First-principles data

## bare Mo(110), surface Mo atom (bonded to 10 Mo, and to O, W and Cl of the adsorbate; level with the adsorbate-free surface's top heavy atom; one of 2 alike) beside intact adsorbed WOCl4, coverage 0.89 per nm²
RPBE ΔSCF on r2SCAN+rVV10 geometries results
remark: its lab check passed, but had no case like this; partly dissociated, with a bond stretched by over 18%; at best metastable, as a reacted form is lower
Mo 3d5/2 core-level binding energy (CLBE, Fermi-level reference, aligned to one measured peak): 227.84 eV
Mo 3d5/2 core-level shift with respect to the substrate line: -0.06 eV